manganese bismuth (space group P6$_{3}$/mmc), +2.4% biaxial strain in the (0001) plane, other dimensions held by SevenNet-l3i5 (machine-learned potential) → E$_{strain}$ 8.696 meV/atom, average in-plane stress (tensile positive) 2.408 GPa
MnFe2Ni3 (space group P4/mmm), -1% biaxial strain in the (001) plane by MEAM (force field) → E$_{strain}$ 2.312 meV/atom, average in-plane stress (tensile positive) -3.271 GPa
wurtzite zinc(II) sulfide, -1% biaxial strain in the (10-10) plane by Stillinger-Weber (force field) → E$_{strain}$ 1.284 meV/atom, average in-plane stress (tensile positive) -1.101 GPa
CsTlPb2F6 (space group R3), +1% biaxial strain in the (0001) plane by DFT (PBE) → E$_{strain}$ 0.436 meV/atom, average in-plane stress (tensile positive) 0.442 GPa